Calculated properties

A neutral Nb antisite on the Ta site (next to 12 Co and 4 Ta) in Co8NbTa3 (P-4m2) (24-atom simulation cell) was studied in r2SCAN+rVV10, where its electronic DOS in a window of about ±0.4 eV centered on the Fermi energy equals 1.004 states/eV per atom, its spin polarization near E_F equals 2.79 %, its total spin magnetic moment of the cell equals 25.58 μ_B and its largest single-site spin moment (m_max) equals 1.537 μ_B. A neutral W-on-Ta antisite (site 1 of 3) in Ta5W3 (P4/mmm) (32-atom cell) was studied in r2SCAN+rVV10, where its electronic DOS in a window of about ±0.4 eV centered on the Fermi energy equals 0.826 states/eV per atom. Within r2SCAN, Pd5Fe2 (P-1) is found to have an electronic DOS in a window of about ±0.4 eV centered on the Fermi energy of 0.627 states/eV per atom, a spin polarization near E_F of -59.59 % and a largest single-site spin moment (m_max) of 3.504 μ_B. Within PBEsol, Pt6Ni2Sr4Si7Ge (I-42m) is found to have an electronic DOS in a window of about ±0.4 eV centered on the Fermi energy of 0.519 states/eV per atom and a formation energy referenced to the P-4m2 phases of Sr2NiPt3Si4 and Sr2NiPt3Ge4 of 3.250 meV atom⁻¹. Within HISS, a neutral Zn vacancy in Mg4Rh5Zn (P4/mmm) (40-atom cell) is found to have an electronic DOS in a window of about ±0.4 eV centered on the Fermi energy of 0.378 states/eV per atom. A Cd dopant on a Ca site in BiCaBa2O6 (R-3) (1 out of 4) was studied in vdW-DF2, where its electronic DOS in a window of about ±0.4 eV centered on the Fermi energy equals 0.896 states/eV per atom. Within r2SCAN+SOC, PbTa2K3O9 (P-3m1) is found to have an electronic DOS in a window of about ±0.4 eV centered on the Fermi energy of 0.458 states/eV per atom. Within r2SCAN+D3(BJ)-ATM, a neutral O interstitial in YbAl2 (Fd-3m) (24-atom cell) (remark: doubtful: the average over energy may be far from the value at the Fermi level itself, and can even change the other way) is found to have an electronic DOS in a window of about ±0.4 eV centered on the Fermi energy of 2.921 states/eV per atom. A Ge dopant on a Ga site in GaAuHf4N2 (P-6m2) (1 out of 4) was studied in r2SCAN, where its electronic DOS in a window of about ±0.4 eV centered on the Fermi energy equals 0.321 states/eV per atom. A neutral Ta antisite on the Nb site (6-fold site) in Nb3Ta2C4 (C2/m) (27-atom simulation cell) was studied in PBEsol, where its electronic DOS in a window of about ±0.4 eV centered on the Fermi energy equals 0.325 states/eV per atom. Within mBEEF, substitutional Pd (12-fold site) in δ-Cr (1 out of 32) is found to have an electronic DOS in a window of about ±0.4 eV centered on the Fermi energy of 0.772 states/eV per atom. Within PBEsol, a C dopant on a P site in Co2LaSiP (I4mm) (1 out of 5) is found to have an electronic DOS in a window of about ±0.4 eV centered on the Fermi energy of 0.742 states/eV per atom, a spin polarization near E_F of 14.04 %, a total spin magnetic moment of the cell of 4.169 μ_B and a largest single-site spin moment (m_max) of 0.498 μ_B. A C dopant on a B site in CrB-type NiB (25% C-doped) was studied in r2SCAN, where its electronic DOS in a window of about ±0.4 eV centered on the Fermi energy equals 0.398 states/eV per atom. Within PBEsol, a neutral native Cu interstitial in Mn2CuGe2 (Pmma) (30-atom simulation cell) is found to have an electronic DOS in a window of about ±0.4 eV centered on the Fermi energy of 0.599 states/eV per atom, a spin polarization near E_F of -10.74 %, a total spin magnetic moment of the cell of 20.2 μ_B and a largest single-site spin moment (m_max) of 1.956 μ_B. Within HISS, a Ga dopant on an In site (4-fold site) in In4MnMgS8 (R3m) (1 out of 8) (remark: not the ground state) is found to have an electronic DOS in a window of about ±0.4 eV centered on the Fermi energy of 0.000 states/eV per atom, a total spin magnetic moment of the cell of 10 μ_B and a largest single-site spin moment (m_max) of 4.598 μ_B. Within r2SCAN, a neutral Sc antisite on the Rh site (site 1 of 3) in Rh4ScLa2P3 (P-4m2) (30-atom simulation cell) is found to have an electronic DOS in a window of about ±0.4 eV centered on the Fermi energy of 0.510 states/eV per atom. Br substituting for S in TaNb4Se2S2 (C2/m) (1 in 6) was studied in HSE06, where its electronic DOS in a window of about ±0.4 eV centered on the Fermi energy equals 0.393 states/eV per atom. SnAg3 (P63/mmc) was studied in PBEsol+D3, where its electronic DOS in a window of about ±0.4 eV centered on the Fermi energy equals 0.271 states/eV per atom. A neutral Si antisite on the Au site in In2AuBaSi (I4mm) (25-atom simulation cell) was studied in r2SCAN+SOC, where its electronic DOS in a window of about ±0.4 eV centered on the Fermi energy equals 0.305 states/eV per atom. Within SG4, SnAu4Sr2Ge3 (P-4m2) is found to have an electronic DOS in a window of about ±0.4 eV centered on the Fermi energy of 0.392 states/eV per atom. A Cd dopant on an In site (next to 8 In and 4 Y) in In6ScY (P4/mmm) (1 out of 24) was studied in PBEsol, where its electronic DOS in a window of about ±0.4 eV centered on the Fermi energy equals 0.425 states/eV per atom. Within PBEsol, a neutral vacant Hf site (site 3 of 3) in ZrHf5N5 (C2/m) (33-atom simulation cell) is found to have an electronic DOS in a window of about ±0.4 eV centered on the Fermi energy of 0.343 states/eV per atom. SnGe13 (P1) was studied in optB88-vdW, where its electronic DOS in a window of about ±0.4 eV centered on the Fermi energy equals 0.041 states/eV per atom. Within rev-vdW-DF2, As substituting for Se in Nb3WSeTe7 (Cm) (1 in 4) (remark: doubtful: the cells may differ in a second way, such as a distortion that only some of them made, so their differences needn't come from the stated change) is found to have an electronic DOS in a window of about ±0.4 eV centered on the Fermi energy of 0.670 states/eV per atom.